Computed values

Task: estimate the r2SCAN+rVV10 result for C10H14N4O4S in Fdd2.
Answer: ∂Eg/∂p -67.6 meV/GPa, theoretical hydrostatic deformation potential of the gap (dE_g/dlnV) 1.29 eV, theoretical hydrostatic deformation potential of the lowest direct gap (dE/d ln V) 1.19 eV and bulk modulus B 19.0 GPa